First-principles data

* wurtzite MgSe in P6$_{3}$mc, hexagonal, ε$_{biax}$ = -0.75% in the (11$\bar{2}$0) plane: BEEF-vdW ΔE vs. the undeformed cell 0.680 meV/atom, mean biaxial stress (tension positive) -0.511 GPa
* PdPtCo$_{2}$Si$_{2}$ in P4mm, tetragonal, +2.25% uniaxial strain parallel to [110]: PET-OMat-S (machine-learned potential) ΔE vs. the undeformed cell 3.838 meV/atom, longitudinal stress in uniaxial tension (+) or compression (−) 4.199 GPa
* WFr$_{2}$OCl$_{5}$ in I4mm, tetragonal, +3% (001) biaxial strain, out-of-plane dimension fixed: SG4 ΔE vs. the undeformed cell 2.460 meV/atom, mean biaxial stress (tension positive) 0.440 GPa
* ScInAlN3 in P3m1, -1% biaxial strain in the (0001) plane: DFT-PBEsol ΔE vs. the undeformed cell 3.443 meV/atom, mean biaxial stress (tension positive) -5.151 GPa
* AlN in R3m, rhombohedral, +0.8% uniaxial strain parallel to [0001]: PET-OMat-S (machine-learned potential) ΔE vs. the undeformed cell 0.737 meV/atom, longitudinal stress in uniaxial tension (+) or compression (−) 2.884 GPa
* AuCuDy$_{2}$ in Fm$\bar{3}$m, cubic, shear strain of +4.5% between the [110] and [001] directions: SevenNet-l3i5 (machine-learned potential) ΔE vs. the undeformed cell 3.482 meV/atom, shearing stress 1.119 GPa
* AlIn$_{3}$As$_{2}$Sb$_{2}$ in Pmm2, orthorhombic, under uniaxial strain of +3% in the [010] direction, other dimensions fixed: PET-OMAD-S (machine-learned potential) ΔE vs. the undeformed cell 6.681 meV/atom, longitudinal stress in uniaxial tension (+) or compression (−) 2.366 GPa
* SnHgK$_{2}$Se$_{4}$ in I$\bar{4}$2m, tetragonal, ε$_{biax}$ = +1.5% in the (001) plane: DFT-PBEsol ΔE vs. the undeformed cell 1.821 meV/atom, mean biaxial stress (tension positive) 0.674 GPa
* Sn2GeSi2 in R-3m, -1.6% biaxial strain in the (0001) plane: PET-MAD-S 1.6 (machine-learned potential) ΔE vs. the undeformed cell 5.207 meV/atom, mean biaxial stress (tension positive) -1.994 GPa
* Bi$_{3}$S$_{3}$O$_{2}$ in I4/mmm, tetragonal, +2.4% (001) biaxial strain, out-of-plane dimension fixed: rVV10 ΔE vs. the undeformed cell 14.74 meV/atom, mean biaxial stress (tension positive) 4.302 GPa
* AlInTe$_{3}$ in P2$_{1}$/m, monoclinic, shear strain of +3.6% between the [010] and [001] directions: rVV10 ΔE vs. the undeformed cell 0.809 meV/atom, shearing stress 0.203 GPa
* CdSnSb2 in I-42d, -1.2% biaxial strain in the (100) plane: r2SCAN+rVV10 ΔE vs. the undeformed cell 1.791 meV/atom, mean biaxial stress (tension positive) -0.704 GPa
* ScIn3AlN5 in R3m, +3% uniaxial strain along [1-100], other dimensions held: SevenNet-l3i5 (machine-learned potential) ΔE vs. the undeformed cell 8.927 meV/atom, longitudinal stress in uniaxial tension (+) or compression (−) 6.343 GPa
* Al$_{2}$In$_{3}$P$_{2}$As$_{3}$ in Imm2, orthorhombic, shear strain of +1.5% between the [100] and [001] directions: MACE-MPA-0 (machine-learned potential) ΔE vs. the undeformed cell 0.738 meV/atom, shearing stress 0.611 GPa
* ZnSiN2 in I-42d, -1% biaxial strain in the (001) plane: DFT (r2SCAN) ΔE vs. the undeformed cell 1.987 meV/atom, mean biaxial stress (tension positive) -3.040 GPa
* ZnMg$_{2}$O$_{3}$ in Cc, monoclinic, ε$_{biax}$ = -2.4% in the (001) plane: DFT-PBEsol ΔE vs. the undeformed cell 10.89 meV/atom, mean biaxial stress (tension positive) -6.269 GPa
* ordered In$_{0.75}$Al$_{0.25}$As in R3m, rhombohedral, +2.4% uniaxial strain parallel to [11$\bar{2}$0]: DFT-PBEsol ΔE vs. the undeformed cell 3.549 meV/atom, longitudinal stress in uniaxial tension (+) or compression (−) 1.771 GPa
* Bi$_{4}$Se$_{3}$O$_{4}$ in Amm2, orthorhombic, -3.6% (010) biaxial strain, out-of-plane dimension fixed: DFT (r2SCAN) ΔE vs. the undeformed cell 29.72 meV/atom, mean biaxial stress (tension positive) -7.338 GPa
* AgMgRbTe$_{2}$ in I$\bar{4}$m2, tetragonal, -0.5% uniaxial strain parallel to [001]: SCAN ΔE vs. the undeformed cell 0.099 meV/atom, longitudinal stress in uniaxial tension (+) or compression (−) -0.160 GPa
* Pb$_{4}$SSe$_{2}$Te in R3m, rhombohedral, +3% (11$\bar{2}$0) biaxial strain, out-of-plane dimension fixed: PET-OMat-S (machine-learned potential) ΔE vs. the undeformed cell 11.93 meV/atom, mean biaxial stress (tension positive) 1.843 GPa
* diamond cubic Sn, +2.4% (001) biaxial strain, out-of-plane dimension fixed: hybrid DFT (HSE06) ΔE vs. the undeformed cell 11.73 meV/atom, mean biaxial stress (tension positive) 2.140 GPa
* ordered Ge$_{0.125}$Si$_{0.875}$ in P$\bar{4}$m2, tetragonal, -3% uniaxial strain parallel to [001]: WC ΔE vs. the undeformed cell 6.580 meV/atom, longitudinal stress in uniaxial tension (+) or compression (−) -3.249 GPa
* HgZnSeS in Cc, +2.4% uniaxial strain along [010]: MACE-MPA-0 (machine-learned potential) ΔE vs. the undeformed cell 2.286 meV/atom, longitudinal stress in uniaxial tension (+) or compression (−) 1.224 GPa
* HfSeH2 in R-3m, -3% biaxial strain in the (0001) plane, other dimensions held: rVV10 ΔE vs. the undeformed cell 18.98 meV/atom, mean biaxial stress (tension positive) -8.283 GPa
* LN-type TiZnO$_{3}$, +0.8% uniaxial strain parallel to [1$\bar{1}$00]: PET-MAD-S 1.6 (machine-learned potential) ΔE vs. the undeformed cell 0.494 meV/atom, longitudinal stress in uniaxial tension (+) or compression (−) 1.841 GPa
* ordered Ge$_{0.75}$Si$_{0.25}$ in P$\bar{4}$m2, tetragonal, -1.5% uniaxial strain parallel to [001]: r2SCAN-L ΔE vs. the undeformed cell 2.856 meV/atom, longitudinal stress in uniaxial tension (+) or compression (−) -2.045 GPa
* B20 CoSi, -1.5% uniaxial strain parallel to [111]: HISS ΔE vs. the undeformed cell 2.487 meV/atom, longitudinal stress in uniaxial tension (+) or compression (−) -5.513 GPa
* CdZnMg$_{2}$Te$_{4}$ in Pm, monoclinic, ε$_{biax}$ = +1.2% in the (001) plane: AM05 ΔE vs. the undeformed cell 1.696 meV/atom, mean biaxial stress (tension positive) 0.671 GPa
* Al$_{5}$N$_{2}$P$_{3}$ in R3m, rhombohedral, -0.8% uniaxial strain parallel to [11$\bar{2}$0]: PET-OMAD-S (machine-learned potential) ΔE vs. the undeformed cell 0.356 meV/atom, longitudinal stress in uniaxial tension (+) or compression (−) -0.882 GPa
* GaAlS2Se in Cm, +0.5% biaxial strain in the (100) plane: rVV10 ΔE vs. the undeformed cell 0.324 meV/atom, mean biaxial stress (tension positive) 0.441 GPa
* V$_{2}$SiO$_{5}$ in I4$_{1}$/amd, tetragonal, -3% uniaxial strain parallel to [001]: MACE-MPA-0 (machine-learned potential) ΔE vs. the undeformed cell 5.090 meV/atom, longitudinal stress in uniaxial tension (+) or compression (−) -4.628 GPa
* RaSrBr4 in R-3m, +2% biaxial strain in the (0001) plane: DFT (r2SCAN) ΔE vs. the undeformed cell 2.883 meV/atom, mean biaxial stress (tension positive) 0.610 GPa